Calculations on As at the B position in Al₇BN₈ (Cm, monoclinic) (alloy with an ordered atomic arrangement) with r²SCAN yield a Bader charge of the As atom (defect charge +2) of 2.27 e, a Bader charge of the As atom (defect charge 0) of 1.34 e and a Bader charge of the As atom (defect charge -2) of 0.21 e.
Calculations on interstitial As in C (Fd-3m) with r²SCAN (remark: this charge state isn't settled) yield a Bader charge of the As atom (defect charge +2) of 1.73 e.
With r2SCAN+rVV10, we obtain for a neutral As atom on Si's site in 4H-SiC(0001̄) with hydrogen surface termination (simulation box cross-sectional area: 0.98 nm2) (remark: a state is metallic, and so sensitive to the k-mesh; a structure isn't fully relaxed; charges from the smooth valence density) a Bader charge of the As atom (in the second atomic layer) of 1.36 e.
With r²SCAN, we obtain for As at the O position in dicopper oxide (Pn3̄m, cubic) a Bader charge of the As atom (defect charge 0) of -0.37 e and a Bader charge of the As atom (defect charge -1) of -0.42 e.